Calculated properties

Compound	Symmetry	Theory	Remark	Highest Γ-point phonon frequency [1/cm]
Ti2FeAuCo2Al2	P-4m2	DFT-PBEsol	not the ground state; without LO-TO splitting	352
orthorhombic Hf2TaNiSi4	Pmm2, No. 25	PET-OMat-S (machine-learned potential)	without LO-TO splitting	380